crystal, symmetry, system, measured, method, remark, low-frequency dielectric constant
tetragonal K2BeGeTe4, "I-4, No. 82", (001)-plane biaxial strain: +3%, -, DFT-PBEsol, -, 15.0
rhombohedral YBiSbInO6, "R3, No. 146", at p = 2 GPa, -, r2SCAN+D3(BJ), -, 16.1
CaO, F-43m, -, "CaO (NaCl type, Fm-3m): static permittivity = 11.8", DFT (LDA), -, 6.8
Rb2PdS2, Immm, -, -, DFT-PBEsol, -, 9.3
triclinic LuMoO4Cl, "P-1, No. 2", (001)-plane biaxial strain: -1%, -, DFT-r2SCAN, -, 8.9
orthorhombic BiPO4, "Cmcm, No. 63", at p = 8 GPa, -, DFT-PBEsol, doubtful: two programs disagree under PBEsol, 21.1
monoclinic YScO4, "Cm, No. 8", (010)-plane biaxial strain: +2%, -, DFT-PBEsol, -, 13.8
hexagonal NaCaLuH6, "P-6, No. 174", (0001)-plane biaxial strain: -1%, -, DFT-r2SCAN, -, 11.3
monoclinic Cu2CaSiS3Se, "Cm, No. 8", -, -, DFT-PBEsol, -, 11.8
monoclinic Li5InO4, "P2/m, No. 10", -, -, DFT-PBEsol, -, 14.6
BaSrHf2O6, R3, at 10 GPa, -, DFT-PBEsol, -, 11.8
tilasite (CaMgAsO4F), -, at p = 8 GPa, -, DFT-PBEsol, -, 10.2
thortveitite-type Sc2Si2O7, -, "under biaxial strain of +2.4% in the (001) plane, other dimensions fixed", -, DFT-PBEsol, -, 11.8
tetragonal ordered Ca0.25Sr0.75S, "P4/mmm, No. 123", (100)-plane biaxial strain: +3%, -, DFT-PBEsol, -, 14.0
MgLa2SiO6, C2/m, on the lattice of MgLa2TiO6, -, DFT-r2SCAN, -, 37.0
scheelite-type CaWO4, -, (001)-plane biaxial strain: +1.5%, "unstrained CaWO4 (I41/a): static permittivity = 10 (ceramic, microwave frequency)", DFT-r2SCAN, -, 10.6